Calculations on tetragonal HgPb4S3Se2 (I4/mmm, No. 139) with PBEsol yield a G_VRH of 23.51 GPa, an aggregate Young's modulus Y (VRH) of 60.67 GPa, an elastic stiffness c11 of 78.07 GPa, an elastic stiffness c12 of 44.58 GPa, an elastic stiffness c13 of 16.88 GPa and an elastic stiffness c33 of 121.7 GPa.
Calculations on orthorhombic ZrNbCN (Pmma, No. 51) (biaxial ε∥ = +0.5%, (001) plane) with r2SCAN yield a density of electronic states g(E) within roughly 0.2 eV on either side of the Fermi level of 0.223 states/eV per atom, a ΔE vs. the undeformed cell of 1.086 meV/atom and a mean in-plane stress (negative in compression) of 3.115 GPa.
With PET-OMat-S (machine-learned potential), we obtain for trigonal SrMgHg2In2 (P-3m1, No. 164) a cell volume per atom of 27.5 Å3/atom.
With TM, we obtain for tetragonal Hf2Pt2Co2ZnGa (P-4m2, No. 115) ([110] axis strained uniaxially by +0.75%) a density of electronic states g(E) within roughly 0.2 eV on either side of the Fermi level of 0.270 states/eV per atom, a spin polarization ratio near the Fermi energy of 81.30 % and a maximum local spin moment of 1.372 Bohr magnetons.
Calculations on trigonal Ba3MnSb2O6 (P-3m1, No. 164) (pressurized to 9 GPa) with LDA+U yield a density of electronic states g(E) within roughly 0.4 eV on either side of the Fermi level of 0.188 states/eV per atom, a spin polarization ratio near the Fermi energy of 12.74 % and a maximum local spin moment of 4.315 Bohr magnetons.
Calculations on CeAu2Ga2 (I4/mmm) with PBEsol yield a spin polarization ratio near the Fermi energy of 62.68 % and a maximum local spin moment of 0.714 Bohr magnetons.
With rev-vdW-DF2, we obtain for CuSn2Zn3O6 (P4mm) a ΔHf of -1.13 eV atom⁻¹.
With PBEsol, we obtain for rhombohedral Co4Sn (R-3m, No. 166) a magnetization M of 1.24 μB/atom.
With r2SCAN, we obtain for monoclinic CaMg5InGa (C2/c, No. 15) (with the lattice vectors of CaMg5AlGa) an average distance from each atom to its closest neighbor of 2.844 Å and an avg. NN distance at the In site (9 neighbors) of 2.971 Å.
With PET-OMat-S (machine-learned potential), we obtain for Cu3Ag2Sn (Amm2) a cell volume per atom of 15.7 Å3/atom.
Calculations on hexagonal ordered PbSe0.8Te0.2 (P-6m2, No. 187) with PBEsol yield a me* of 0.21 m_e.
Calculations on rhombohedral BaBiO3 (R-3) (+2.4% shear strain between [0001] and [11-20]) with HSE06 (remark: doubtful: the cells may differ in a second way, such as a distortion that only some of them made, so their differences needn't come from the stated change) yield a computed minimum direct band gap of 2.013 eV and a ΔE vs. the undeformed cell of 0.592 meV/atom.